Computed values

r2SCAN with semicore states run on a-InGaZnO4 (cooling rate 3 K/ps), In atom (bonded to 6 O at 2.09 to 2.38 Å), defect-free quenched configuration #4 (remark: such values missed their lab check, which had only other elements; a learned potential made the glass) finished: ¹¹⁵In C_Q = -244 MHz